Crystal & Space group & System & Functional & Strain normal to the (0001) plane [%] \\
\hline
W2S3Se & P3m1 & +2.4% biaxial strain in the (0001) plane & PBE+D3(BJ) & -0.783 \\